Computed values

cubic Sc2ZnPd (Fm-3m) by hybrid DFT (HSE06) → density of states within about 0.2 eV of the Fermi level 0.500 states/eV per atom, mean Fermi velocity 6.682 10⁵ m/s
triclinic PI3 (phosphorus triiodide) (P-1) by rVV10 → formation energy -0.39 eV per atom; vs lab value: PI3 (hexagonal, P63): formation enthalpy = -46 kJ/mol (298 K)
K4Na2PBi (P-6m2) by DFT (r2SCAN) → formation energy -0.45 eV per atom
monoclinic Te2P2Se (C2/m) by rVV10 → highest zone-centre vibration of the computed cell 299.8 cm⁻¹
tetragonal Mn3FeAl4 (P4/mmm), (110) biaxial strain, ε = -1.5% by HSE03 (remark: doubtful: it relaxed to a cell whose proportions differ from the given one's by over 8%) → density of states within about 0.2 eV of the Fermi level 0.409 states/eV per atom, spin polarisation near the Fermi level -52.71 %, largest spin moment on one atom 3.834 μB, energy relative to the unstrained cell 10.94 meV/atom, mean in-plane stress, positive in tension -3.939 GPa
trigonal Sr3Hg2Mg2P4 (P-3m1) by DFT (PBEsol) → volume 24.0 Å³ per atom
Ti3Mg2 (R-3m) by hybrid DFT (HSE06) (remark: doubtful: it includes the strain energy of another functional's geometry) → formation energy 0.22 eV per atom
monoclinic InAl3As2Sb2 (Cm) by DFT (PBEsol) (remark: doubtful) → static dielectric constant 14.0
Hf2PtSi2 (Immm) by hybrid DFT (HSE06) → calculated band gap 0.00 eV
BaLi2AlS4 (I222) by DFT (r2SCAN) (remark: doubtful) → phonon-limited resistivity at 300 K 414.9 μΩ cm
Nb2CuSn (P4/mmm) by hybrid DFT (HSE06) → volume 17.1 Å³ per atom
rhombohedral Ni3O8 (R-3) by DFT (r2SCAN) (remark: not the ground state) → lowest optical phonon at the zone centre (negative if imaginary) 177.3 cm⁻¹
hexagonal MgCN2 (magnesium cyanamide) (P6_3/mmc), under uniaxial strain of -3.6% in the [1-100] direction by SevenNet-l3i5 (machine-learned potential) → volume 11.0 Å³ per atom
GaAl4As4Sb (Imm2) by DFT (PBEsol) → volume 24.0 Å³ per atom
cubic NaYOsH6 (F-43m) by MACE-MPA-0 (machine-learned potential) → volume 9.8 Å³ per atom
orthorhombic CsNaMg2SbAs (Imm2) by PBEsol+D3(BJ) (remark: doubtful: it includes the strain energy of another functional's geometry) → energy of mixing from CsNaMg2Sb2 and CsNaMg2As2 in the P4mm structure 8.153 meV/atom